DFT results

According to r2SCAN+rVV10 with HSE06 band edges, F-43m BeS(100) on Pmc21 AlGaN2(010) [wurtzite (10-10)] has a valence-band offset (BeS minus AlGaN₂) of 0.449 eV and a conduction-band offset (BeS minus AlGaN₂) of 0.139 eV.
At the r2SCAN+rVV10 level, Im-3m Ta(111) on R-3m CaGa2As2(10-14) shows a shortest film–substrate distance of 2.57 Å and an interfacial dipole of 0.308 eV.
At the r2SCAN+rVV10 level, a film of AlSb(110) (F4̄3m) on GaSb(110) (F4̄3m) shows a work of separation (WoS) of 1.45 J m⁻², a shortest film–substrate distance of 2.65 Å and an interfacial dipole of -0.0404 eV.
At the r2SCAN+rVV10 level, P63/mmc RhTe(10-10) on P-3m1 CaI2(0001) (remark: this method failed a lab check: work of separation) shows a work of separation (WoS) of 0.216 J m⁻².
According to r2SCAN+rVV10, a film of LaAlO₃(100) (Pm3̄m) on Ag₂ZnSnS₄(001) (I4̄2m) has a work of separation (WoS) of 0.899 J m⁻², a shortest film–substrate distance of 2.42 Å and an interfacial dipole of 0.256 eV.
According to r2SCAN+rVV10, a film of CoF₂(100) (P4₂/mnm) on PbI₂(0001) (P6₃mc) [4H polytype] has a work of separation (WoS) of 0.165 J m⁻², a shortest film–substrate distance of 3.20 Å and an interfacial dipole of 0.298 eV.
According to r2SCAN+rVV10, a film of Fe(110) (Im3̄m) on Co₂FeGa(110) (Fm3̄m) has a work of separation (WoS) of 5.50 J m⁻², a shortest film–substrate distance of 2.41 Å and a work function difference (Fe minus Co₂FeGa) of 0.339 eV.
At the r2SCAN+rVV10 with HSE06 band edges level, a MgSc₂S₄(110) (Fd3̄m)/Cu₂O(110) (Pn3̄m) junction shows a valence-band offset (MgSc₂S₄ minus Cu₂O) of -1.11 eV and a conduction-band offset (MgSc₂S₄ minus Cu₂O) of -0.457 eV.